Calculated properties

According to PET-OMAD-S+D3(BJ) (machine-learned potential), rhombohedral KNbO3 in R3m (+0.5% uniaxial strain along [1-100]) (remark: doubtful: the cells may differ in a second way, such as a distortion that only some of them made, so their differences needn't come from the stated change) has a strain energy per atom of -0.266 meV/atom and a σ (uniaxial, tension positive) of 0.274 GPa.